We ran r2SCAN+rVV10 on the reaction O-H* + O-Hf(NEtMe)3* → (O)2Hf(NEtMe)2* + HNEtMe (later ligand exchange; following O-H* + Hf(NEtMe)4 → O-Hf(NEtMe)3* + HNEtMe; the grafted Hf is bonded to two O of the surface) on amorphous InGaZnO4 with 6.9 OH groups per square nanometer (slab model with a 1.16 nm² lateral cell) (remark: this method missed its lab check on barriers; a higher saddle may lie on the way; may be largely strain; one patch of a glass that a learned potential made) and found that its Ea (relative to the path's starting point) is 0.31 eV and its reverse activation energy from the adsorbed products is 0.31 eV.
When the fragmentation of InH into indium and hydrogen atoms in the vapor phase is calculated with PBE0-D3(BJ)//ωB97X-D3(BJ) (remark: not checked against measurements), the bond dissociation energy (BDE) at 0 K is 2.36 eV.
We ran r2SCAN on Ti-terminated L10 TiAl(110) with a flat, clean surface (primitive surface mesh) (remark: not checked against measurements; a lower electronic state was found but not used) and found that its fraction of electron reflection that is interband is 0.01.
We ran r2SCAN+rVV10//rev-vdW-DF2 on the elementary step TiCl3* + * → TiCl2* + Cl* on C54-TiSi2(111) with Si termination (remark: the same calculation in rev-vdW-DF2 missed its lab check; the saddle has no imaginary mode on a rigid slab; an earlier saddle may be higher; the saddle is mainly another motion than the bond's breaking) and found that its energy barrier for the surface reaction from the adsorbed initial state is 0.26 eV.